## LiMgAsO₄ (space group Pnma)
r2SCAN+rVV10 results
ρ: 3.79 g/cm³
E_compound − E_competing phases: 4 meV per atom
cohesive energy per atom: 4.78 eV/atom